DFT results

Q: What does PBEsol give for a neutral vacant rhodium site in Ti₄Rh₃ in R3̄ (Rh-rich case, periodic cell with 28 atoms)?
A: The formation energy E_f is 2.29 eV.

Q: What does SevenNet-0 (machine-learned potential) give for a neutral vacant platinum site in Y₅Co₂Pt in Fmmm (supercell size: 32 atoms, reference: pure elements)?
A: The formation energy E_f is 3.01 eV.

Q: What does MACE-MPA-0 (machine-learned potential) give for a neutral O interstitial in LaScZn2 in P4/mmm (32-atom cell, from the pure elements)?
A: The formation energy E_f is -4.61 eV.

Q: What does r2SCAN give for a neutral vacant palladium site (5-fold site) in Pd₅Sn₇ in I4mm (Sn-rich case, periodic cell with 36 atoms)?
A: The formation energy E_f is 0.35 eV.

Q: What does N12 give for a neutral Ag interstitial in Sr2AgZn in P4/mmm (32-atom cell, from the pure elements) (remark: doubtful: it includes the strain energy of another functional's geometry)?
A: The formation energy E_f is 0.87 eV.

Q: What does r2SCAN give for a neutral Pt vacancy (site 1 of 3) in Ca2Pt4ZnSi3 in P-4m2 (40-atom cell, from the pure elements)?
A: The formation energy E_f is 1.74 eV.

Q: What does SOGGA11 give for a neutral As vacancy in Ba4As in I4/m (25-atom cell, Ba-rich) (remark: doubtful: it includes the strain energy of another functional's geometry)?
A: The formation energy E_f is 1.07 eV.

Q: What does TM give for the neutral hydrogen interstitial in V₄C₃ in Cmmm (C-rich case, periodic cell with 28 atoms) (remark: doubtful: it includes the strain energy of another functional's geometry)?
A: The formation energy E_f is -0.56 eV.

Q: What does r2SCAN+SOC give for a neutral vacant bismuth site in SrInBi₂ in P4/mmm (supercell size: 32 atoms, reference: pure elements) (remark: doubtful: it includes the strain energy of another functional's geometry)?
A: The formation energy E_f is 0.76 eV.

Task: estimate the PBEsol result for a neutral vacant calcium site in CaTcF₆ in Fm3̄m (supercell size: 32 atoms, reference: pure elements).
Answer: formation energy E_f 6.97 eV

Q: What does HSE06 give for a neutral vacant silicon site in SrIr₂Si₂ in I4/mmm (supercell size: 45 atoms, reference: pure elements) (remark: doubtful: it includes the strain energy of another functional's geometry)?
A: The formation energy E_f is 3.63 eV.

Task: estimate the HSE06 result for a neutral Te vacancy (next to 4 Ga and 2 In) in In2GaTe2Se in I4mm (30-atom cell, from the pure elements) (remark: doubtful: it includes the strain energy of another functional's geometry).
Answer: formation energy E_f 0.57 eV

Q: What does PBEsol give for a neutral vacant titanium site in TiRuRhZn in P4mm (supercell size: 32 atoms, reference: pure elements)?
A: The formation energy E_f is 4.91 eV.

Task: estimate the PET-OMat-S (machine-learned potential) result for a neutral cobalt-on-niobium antisite defect in NbCo₂Cu in Fm3̄m (supercell size: 32 atoms, reference: pure elements).
Answer: formation energy E_f 1.21 eV

Task: estimate the PET-OMAD-S (machine-learned potential) result for a neutral Ga-on-In antisite in In2Ga3As4Sb in I-4m2 (30-atom cell, from the pure elements).
Answer: formation energy E_f -0.23 eV

Task: estimate the r2SCAN+SOC result for a neutral vacant gold site (10-fold site) in Sr₂Au₆Ge₃ in P31m (supercell size: 33 atoms, reference: pure elements) (remark: doubtful: it includes the strain energy of another functional's geometry).
Answer: formation energy E_f 0.76 eV